* the gas-phase abstraction In(CH3)3 + F → In(CH2)(CH3)2 + HF: transition-state theory with Eckart tunneling on PW6B95-D3(BJ)//ωB97X-D3(BJ) (remark: in ωB97M-V at 300 °C it's limited by collisions, so only an upper bound; overstated, as the saddle lies below the reactants; the pair may be trapped as a complex) log10 k at 100 °C (high-pressure limit, k in cm³ molecule⁻¹ s⁻¹) -9.3, log10 k at 200 °C (high-pressure limit, k in cm³ molecule⁻¹ s⁻¹) -9.2, log10 k at 300 °C (high-pressure limit, k in cm³ molecule⁻¹ s⁻¹) -9.2, log10 k at 400 °C (high-pressure limit, k in cm³ molecule⁻¹ s⁻¹) -9.1
* amorphous In-Ga-Zn oxide (In:Ga:Zn = 10:1:1), In atom (bonded to 4 O; 3.43 Å from the defect) at an O vacancy (charge +2; the missing O was bonded to 2 In and 2 Zn; nearest metals Zn at 2.2 Å, In at 2.3 Å, In at 2.5 Å, Zn at 2.5 Å and In at 3.4 Å): r²SCAN (remark: not checked against measurements; a learned potential made the glass; without the cell's charged background, about 0.2 eV higher per unit of positive charge; with the core hole its sign may differ) ΔEB(In 1s, initial state) with respect to the pristine-film In average 0.47 eV, initial-state ΔBE(In 1s) vs. the same atom without the defect 0.05 eV
* shorted Hf0.5Zr0.5O2 FeCAP (Pca21 phase, (001) orientation) with RuAl(110) on both sides, 8 cation planes thick, ordered alloy, CsCl-type RuAl strained to fit the film, abrupt single-domain model, polarization counted from cubic fluorite, with 1 O removed for each outermost cation at its top interface, polarized away from the top interface: r2SCAN+rVV10 (remark: not checked against measurements) P⊥(mid-film)/P⊥(bulk) 103 %
* near-interface Si vacancy with 3 added H in an amorphous SiO2/amorphous InGaZnO4 stack, 1.8 Å into the amorphous SiO2 from interface 1: HSE06 (remark: one site in one model) net magnetic moment (spin only) in charge state +3 2 Bohr magnetons, Hirshfeld spin population of the most spin-polarized atom, O, charge state +3 0.99 Bohr magnetons
* 2H-WSe2 (P63/mmc) with Fe on 4.17% of the W sites (6.7×10²⁰ cm⁻³), bulk layered crystal, periodic array of neutral dopants, at the undoped r2SCAN+rVV10 lattice, site symmetry -6m2, no spin-orbit coupling: r2SCAN on r2SCAN+rVV10 geometries (remark: not checked against measurements; another form is close in energy, and other methods may prefer it; the valence band edge is ill-defined) calculated band-centre energy of the second-lowest majority-spin gap-state band, referenced to the VBM 0.53 eV, calculated second-lowest majority-spin in-gap impurity band bottom above the VBM 0.39 eV, calculated E_max of the second-lowest majority-spin gap-state band above the VB edge 0.71 eV, filling of the second-lowest majority-spin impurity band in the gap 0.0 %, fraction on the iron atom of the second-lowest majority-spin impurity band in the gap 6 %, 2nd-lowest majority-spin in-gap IB weight on Fe's neighbors 14 %
* reaction TaH(NH3)Cp2* → TaHCp2* + NH3* on N-terminated ε-TaN(10-11): rev-vdW-DF2 (remark: the barrier may be far too high, as the path may not begin at the reactant's lowest pose) dTS(Ta-N), breaking bond 2.77 Å, magnitude of the TS imaginary frequency with the slab atoms held fixed 123 cm-1, net Bader charge of the adsorbate at the transition state -0.53 e, zero-point vibrational energy correction to the forward reaction barrier -0.04 eV
* the aqueous cleavage of the Ti-N bond of TiF3-NH2 (a cluster model of the oxidised surface of a nitride of Ti) by OH⁻, 3 further explicit waters, etchant at 1 mol/L, hydrolysis: LC-ωPBE-D3(BJ)/SMD//B3LYP-D4 (remark: this method missed its lab check; the change with temperature is unreliable; the metal has fewer neighbors than in many solids, so may react far more easily than its film; the metal may hold too few waters; ωB97M-V's barriers on metals are below measured ones) log10(k_Eyring/s⁻¹) per bond at 80 °C with 1 mol/L etchant 8.1
* H-covered AlN(0001) surface with (2×2) periodicity and N adatoms, neutral B atom on Al's site, 1.00 nm² cell: ωB97M-V//r2SCAN+rVV10 (remark: r2SCAN+rVV10 missed its lab check) segregation energy E(covered top-layer site) − E(atomic layer 5) -0.92 eV
* MgAl2O4 (Fd-3m), spinel structure, in shear on (111) along [1-10], other stresses relaxed: r²SCAN (remark: on a k-mesh that may miss the band edges; past the first instability in r2SCAN) calculated energy gap Eg at a shearing strain of 45.5% 4.90 eV
* H diffusion along the coincidence interface of Ir(111) with two sheets of graphene, matched at 13:16 surface cells, rotated by 13.9°, graphene strained by -0.5% and -0.5%: r2SCAN+rVV10 (remark: the same calculation in r2SCAN missed its lab check; an idealized interface) substitutional H energy relative to the most stable H site there 1.47 eV, interstitial hydrogen energy relative to the most stable hydrogen state there 0.00 eV
* HfO2 (Pca21), Ta on Hf's site next to interstitial H, charge -3, spin 1/2, about C1 symmetry, nucleus: O with 3 Hf at 2.03 to 2.13 Å, 3.26 Å from the atom with the most spin: DD-PBE0 on HSE06 geometries (remark: the electron may be partly the host's own) ¹⁷O isotropic hyperfine coupling constant -10.4 MHz, uniaxial hyperfine constant b of the oxygen-17 nucleus (A∥ = a + 2b) -2.06 MHz, CQ(¹⁷O) 1.94 MHz, net unpaired spin inside the atomic Voronoi polyhedron 0.021 electrons
* Si2N2O (Cmc21), Al on Si's site next to P on Si's site, in its lowest form at each charge: DD-r2SCAN (remark: the pair may not be bound; not checked against measurements) algebraically smallest eigenvalue of Pij, the elastic dipole tensor, in the -2 charge state with EF at the valence-band edge (positive if the crystal expands) 6.5 eV, elastic dipole P_mid (intermediate eigenvalue, positive for outward expansion of the crystal), charge -2, EF = VBM 16.4 eV, highest principal component of the elastic dipole tensor, P_max (charge state -2, Fermi level at the valence band maximum, positive for expansion of the host) 22.0 eV
* β-trisilicon tetranitride (P63/m, hexagonal), Ag on the Si site, charge -2, spin 1/2, about Cs symmetry, nucleus: Si with 4 N at 1.65 to 1.76 Å, 3.14 Å from the atom with the most spin, mean of 2 alike: DD-PBE0 on HSE06 geometries net unpaired spin inside the atomic Voronoi polyhedron 0.005 electrons
* adsorbed H2 on bare Pd(111), coverage 0.95 per nm², intact: RPBE (remark: the same calculation in r2SCAN+rVV10 missed its lab check; at best metastable, as a reacted form is lower in r2SCAN+rVV10) E_slab+ads − E_slab − E_ads,free -0.02 eV
* Zn2SnO4 (P4122) with Sb at 1.5×10²¹ cm⁻³ on 12.5% of Sn sites, periodic array of neutral dopants, at the undoped r2SCAN lattice, no spin-orbit coupling: HSE06 on r2SCAN geometries (remark: this method missed its lab check; the Fermi level is uncertain) height of the Fermi level above the valence band top 4.392 eV, upward shift of the absorption onset energy 1.165 eV
* gaseous MgH(OEt), name: ethoxohydridomagnesium: binary-encounter-Bethe (BEB) theory on G0W0 levels//ωB97X-D3(BJ) (remark: not checked against measurements) total ionization cross section at an incident electron energy of 10 eV 0.0432 Å², total ionization cross section at an incident electron energy of 12 eV 0.701 Å², total ionization cross section at an incident electron energy of 15 eV 2.12 Å², total ionization cross section at an incident electron energy of 20 eV 4.75 Å², total ionization cross section at an incident electron energy of 30 eV 8.24 Å², total ionization cross section at an incident electron energy of 50 eV 10.8 Å²
* a-In–Ga–Zn–O with cation ratio In:Ga:Zn = 3:1:1, O atom (bonded to 3 In; 2.82 Å from the defect) at an O vacancy with one H 2.8 Å away (charge -1; as H on metal; the missing O was bonded to 3 In; the metals nearest to the vacant site are In at 1.6 Å, In at 1.8 Å, In at 2.3 Å, In at 3.2 Å and Ga at 3.6 Å): HSE06 on r2SCAN geometries (remark: such values missed their lab check; a learned potential made the glass; it may ionize in a larger cell; metals trap two of the electrons, and in HSE06 such forms are almost never as stable as charge +1) ¹⁷O C_Q 4.99 MHz
* HfO2/SiO2 on strained Si0.75Ge0.25(001) lattice-matched in plane to Si, added F atom (bonded to 1 Si at 1.68 Å; 1.1 Å into the amorphous SiO2 from the Si0.75Ge0.25/SiO2 interface at the channel's upper face) at an O vacancy with added F (charge -1; 0.6 Å into the amorphous SiO2 from the Si0.75Ge0.25/SiO2 interface at the channel's upper face) in a stack: r2SCAN ΔSCF on HSE06 geometries (remark: atoms' shifts narrowly missed their lab check; one small model of the interface; the alloy is an ordered stand-in) F 1s BE referenced to the Si0.75Ge0.25 VBM (calibrated to a single experimental peak) 684.07 eV
* reaction CoCp2* → Co(cyclo[CCHCHCHCH])(Cp)* + H* on Co/Si-terminated CoSi(100): harmonic transition-state theory on optB88-vdW//rev-vdW-DF2 (remark: the same calculation in rev-vdW-DF2 missed its lab check on barriers; an adsorbate's ring lies on the surface, and has nearly left its metal) log10 of the backward rate constant in site⁻¹ s⁻¹ at 300 °C and unit coverages 2.8
* In-P hydrolysis step in acidic wet etching of InP (modeled by the In(OH)2(H2O)-PH2 cluster) with aqueous H3O⁺, 3 further explicit waters, etchant at 1 mol/L, hydrolysis: ωB97M-V/SMD//B3LYP-D4 (remark: this method missed its lab check; the metal has fewer neighbors than in many solids, so may react far more easily than its film; the metal may hold too few waters; ωB97M-V's barriers on metals are below measured ones) implicit-solvent correction to the activation free energy at 25 °C -47.5 kJ mol⁻¹, zero-point component ΔE_ZPE of the Gibbs activation energy at 25 °C -21.5 kJ mol⁻¹, thermal enthalpy contribution to the Gibbs free energy of activation at 25 °C 0.8 kJ mol⁻¹, entropic contribution (−TΔS‡) to the Gibbs free energy of activation at 25 °C -3.6 kJ mol⁻¹
* α-cristobalite SiO2(101) with 2.4 OSiMe3 and 2.4 OH per nm², N atom (in a molecule with no bond to the surface; bonded to H and 2 C) of intact adsorbed imidazole, coverage 0.61 per nm²: HSE06 ΔSCF on r2SCAN+rVV10 geometries (remark: not checked against measurements; one of several forms of this termination) core-level N 1s binding-energy shift (relative to N bonded to H and 2 C in gaseous imidazole) -0.75 eV
* the aqueous cleavage of the Si-Si bond of SiF3-SiH(SiH3)2 (a cluster model of silicon) by HF, 3 further explicit waters, etchant at 1 mol/L, associative path: ωB97M-V/SMD//B3LYP-D4 (remark: this method missed its lab check; no saddle was found, so a constrained structure stands in for it) electronic energy of the third transition state relative to the separated reactants (Si-O forms and 2 H transfers) 35.1 kJ/mol
* amorphous oxide of Ga and Zn in the atomic ratio 5:1, Ga atom (bonded to 6 O; 3.35 Å from the defect) at interstitial H (charge -1; as H on metal; nearest metals Ga at 1.5 Å, Zn at 2.2 Å, Ga at 2.7 Å, Ga at 3.0 Å and Ga at 3.3 Å): HSE06 on r2SCAN geometries (remark: such values missed their lab check; a learned potential made the glass; usually not the lowest form at this charge; includes a lasting rearrangement of the glass) ⁷¹Ga quadrupolar coupling constant C_Q 24.2 MHz
* Mg diffusion along the Σ5 (001) twist grain boundary in fcc Al: PBEsol (remark: the same calculation in r2SCAN missed its lab check) substitutional Mg energy relative to the most stable Mg site there 0.00 eV, relative energy of the substitutional Mg–vacancy pair on Al sites, referenced to the most stable Mg state there 0.42 eV, relative energy of the Mg interstitial or interstitialcy, referenced to the most stable Mg state there 0.90 eV
* SiH3(NMe2) adsorbed on bare Si(111), with adatoms and rest atoms (2×2), coverage 0.65 per nm², intact: RPBE-D3//r2SCAN+rVV10 (remark: the same calculation in r2SCAN+rVV10 missed its lab check; at best metastable, as a reacted form is lower in r2SCAN+rVV10) E_slab+ads − E_slab − E_ads,free -0.93 eV
* a-In–Ga–Zn–O with cation ratio In:Ga:Zn = 2:1:2, In atom (with a share of the trapped electrons; neighbours O at 2.16, 2.22 and 2.25 Å; H at 2.29 Å; nearest metal Zn at 2.95 Å; 1.82 Å from the defect) at an O vacancy holding one H (charge -1; as H on metal; the missing O was bonded to 3 In and 1 Zn; nearest metals In at 1.8 Å, In at 2.2 Å, Zn at 2.2 Å, In at 2.3 Å and Zn at 3.7 Å): r²SCAN (remark: such values missed their lab check, which had only other elements; a learned potential made the glass; it may ionize in a larger cell; metals trap two of the electrons, and in HSE06 such forms are almost never as stable as charge +1) ¹¹⁵In NQCC (C_Q) -232 MHz, η (EFG) 0.19
* zinc-blende GaP (F-43m), Hf on Ga's site next to a vacancy of Ga, in the lowest form on its migration path: PBEsol (remark: a rival form or path lies close; not checked against measurements) relaxation volume (charge state -2, electron reservoir at the VBM) -10.8 Å3, relaxation volume in charge state -2 with the Fermi level at the conduction band minimum -4.0 Å3
* PH3 adsorbed on GaAs(100)-(2×2), ending in As dimers with one H each, coverage 0.78 per nm², intact: rev-vdW-DF2//r2SCAN+rVV10 (remark: not checked against measurements) E_slab+ads − E_slab − E_ads,free -0.27 eV
* ferroelectric LiNbO3 (R3c), Zr on Nb's site: r²SCAN QTAIM charge of the Zr atom with the defect in the +1 charge state 2.68 e
* an antiparallel bilayer of CdCl2 on SnSe2 with its upper layer shifted 1/6 of the cell's long diagonal from AbC CbA stacking, sites lettered from the bottom, anions in capitals, strained to a common lattice, AbC AcB is at 1/3: r2SCAN+rVV10 (remark: not checked against measurements) relative energy ΔE (reference: AbC AcB stacking) 40.61 meV per unit cell, vertical distance between the nearest atomic planes of adjacent layers 3.516 Å, dipole potential step (upper vacuum relative to lower vacuum) 43.6 mV
* amorphous-phase Ga2O3, O atom (bonded to 3 Ga; 3.29 Å from the defect) at an O vacancy holding one H (charge -1; as H on metal; the missing O was bonded to 3 Ga; nearest metals Ga at 1.4 Å, Ga at 1.7 Å, Ga at 2.1 Å, Ga at 3.1 Å and Ga at 3.5 Å): LAK on r2SCAN geometries (remark: such values missed their lab check; a learned potential made the glass; metals trap two of the electrons) ¹⁷O C_Q 4.77 MHz
* vitreous As2Se3, reaction As-Se + H2 → As-H + H-Se of one molecule with one As-Se bond, at one 2.45 Å bond picked as typical, with the attacked As bonded to 3 Se, and the leaving Se to 2 As at an angle of 85° to the bond, with the molecule beside it, before it reacts: r2SCAN+rVV10 (remark: a learned potential made the glass) As–Se distance (attacked atom to leaving atom) 2.44 Å, distance from the molecule-derived attacking H to the attacked As site 3.92 Å, distance between the molecule's attacking and transferred hydrogen atoms 0.76 Å, r(leaving Se···transferred H) 2.47 Å